Calculations on monoclinic KRbGeSeS2 [C2/m] with r2SCAN+rVV10 yield a field gradient Vzz (Rb) of 2.70 ×10²¹ V/m², a field gradient's asymmetry (Rb) of 0.18, a quadrupole coupling size (Rb) of 8.72 MHz, a highest NQR line (Rb) of 4.38 MHz, a field gradient Vzz (K) of 0.99 ×10²¹ V/m² and a field gradient's asymmetry (K) of 0.07.
Calculations on Na3FeO4 [P2/c] with r2SCAN+U yield a field gradient Vzz (Fe) of 0.50 ×10²¹ V/m² and a field gradient's asymmetry (Fe) of 0.85.